Calculated properties

We ran PBE+D3(BJ) on InGaS2 (space group P-6m2) (+1.5% biaxial strain in the (0001) plane) and found that its strain normal to the (0001) plane is -0.887 %.
When PtNiCu3 (space group R3m) (+2% biaxial strain in the (0001) plane) is calculated with PBEsol, the strain normal to the (0001) plane is -1.481 %.
We ran PBEsol on SrSn₂As₂ (space group R3̄m, rhombohedral) (ε_biax = +1.6% in the (0001) plane) and found that its strain normal to the (0001) plane is -1.472 %.
When Ag₃Ni₂In (space group P6̄m2, hexagonal) (ε_biax = +1% in the (0001) plane) is calculated with r2SCAN, the strain normal to the (0001) plane is -0.857 %.
When W₄SSe₇ (space group P3m1, trigonal) (ε_biax = -2% in the (0001) plane) is calculated with PBE+D3(BJ), the strain normal to the (0001) plane is 0.786 %.
We ran r²SCAN+D3(BJ) on Ca₂P (space group R3̄m, rhombohedral) (ε_biax = -0.5% in the (0001) plane) and found that its strain normal to the (0001) plane is 0.254 %.
When ScZnInO₄ (space group R3m, rhombohedral) (ε_biax = +1% in the (0001) plane) is calculated with PBEsol, the strain normal to the (0001) plane is -0.870 %.
When rhombohedral bismuth iron oxide (ε_biax = -4.5% in the (0001) plane) is calculated with PBE (remark: not the ground state), the strain normal to the (0001) plane is 3.087 %.
We ran r2SCAN on BaTiTe₃ (space group P6₃/mmc, hexagonal) (ε_biax = -1% in the (0001) plane) and found that its strain normal to the (0001) plane is 0.646 %.
We ran PBEsol on AgHgIn₆ (space group P6̄m2, hexagonal) (ε_biax = -1.5% in the (0001) plane) and found that its strain normal to the (0001) plane is 1.468 %.
We ran LDA on silicon(IV) oxide (SiO₂) (space group P3₁21, trigonal) (ε_biax = +2.4% in the (0001) plane) and found that its strain normal to the (0001) plane is -0.430 %.
We ran PBEsol on LiCaP (space group P6̄2m, hexagonal) (ε_biax = +1% in the (0001) plane) and found that its strain normal to the (0001) plane is -0.443 %.
We ran PBE+D3(BJ) on TaMo₃S₈ (space group P6̄m2, hexagonal) (ε_biax = +3% in the (0001) plane) and found that its strain normal to the (0001) plane is -0.821 %.
We ran rev-vdW-DF2 on GeBi₂Sb₂I₂ (space group R3̄m, rhombohedral) (ε_biax = -1.6% in the (0001) plane) and found that its strain normal to the (0001) plane is 1.328 %.
When In₅Sb₄Bi (space group R3m, rhombohedral) (ε_biax = +1.6% in the (0001) plane) is calculated with PBEsol, the strain normal to the (0001) plane is -1.008 %.
When RuCoNiSi6 (space group P3m1) (-1.5% biaxial strain in the (0001) plane) is calculated with PBE, the strain normal to the (0001) plane is 1.832 %.